Computed values

compound  symmetry  system  functional  ¹³C hyperfine A-tensor eigenvalue closest to zero [MHz]  ¹³C hyperfine principal value A$_{2}$ (intermediate in magnitude) [MHz]  largest-magnitude principal value of the ¹³C hyperfine tensor [MHz]  core spin-polarisation contribution to the ¹³C Fermi contact term [MHz]
4H-SiC  P63mc  Re on Si's site, 4H polytype, charge +2, spin 1/2, on the quasi-cubic site of Si, about C1 symmetry, nucleus: C with 3 Si at 1.92 to 1.96 Å and 1 Re at 1.95 Å, 1.95 Å from the atom with the most spin  HSE  -8.42  -17.2  -21.3  -0.04
cubic diamond (C)  -  Mg$_{C}$-N$_{C}$ complex, charge 0, spin 1/2, about Cs symmetry, nucleus: C with 4 C at 1.48 to 1.55 Å, 1.48 Å from the atom with the most spin  HSE  -14.9  -19.0  -20.8  0.91